First-principles data

Within RPA@PBEsol//r²SCAN+rVV10, HF adsorbed on fluorinated α-Al2O3(0001), with 15.3 bridging F per nm² (coverage 0.73 per nm², intact) (remark: not checked against measurements) is found to have an adsorption energy (negative if bound) of -0.08 eV. Within CCSD(T)-corrected RPA+rSE//r²SCAN+rVV10, atomic O adsorbed on α-cristobalite SiO2(101) with 2.4 OSiMe3 and 2.4 OH per nm² (coverage 0.61 per nm²) (remark: not checked against measurements; distant slab atoms move, so it may depend on the cell's size; one of several forms of this termination; at best metastable, as a reacted form is lower in r2SCAN+rVV10; a bond of the surface opens) is found to have an adsorption energy (negative if bound) of -1.35 eV. AlCl₃ on F-terminated Si(111), all top-layer Si dangling bonds capped by F (coverage 0.87 per nm², intact) was studied in RPBE-D3//r²SCAN+rVV10 (remark: not checked against measurements; an idealized termination; counts from the monomer, though the vapour can be largely dimers), where its adsorption energy (negative if bound) equals -0.36 eV. Within r²SCAN+rVV10, SiH4 adsorbed on fluorinated monoclinic HfO2(001), with 7.6 bridging F per nm² (coverage 0.95 per nm², intact) (remark: not checked against measurements; one of several forms of this termination; the surface is metastable, as it has a lower form) is found to have an adsorption energy (negative if bound) of -0.45 eV. Within RPBE//rev-vdW-DF2, H2 adsorbed on Mo(110) precovered with 2.3 C6H6 per nm² (1.75 nm² cell) (remark: the same calculation in rev-vdW-DF2 missed its lab check on clean surfaces) is found to have an adsorption energy E_ads (negative = bound) of -0.15 eV. Within RPBE//rev-vdW-DF2, SiH4 adsorbed on Ru(0001) precovered with 6.9 Cl per nm² (1.02 nm² cell) (remark: the same calculation in rev-vdW-DF2 missed its lab check on clean surfaces; it may split as it lands) is found to have an adsorption energy E_ads (negative = bound) of -0.15 eV.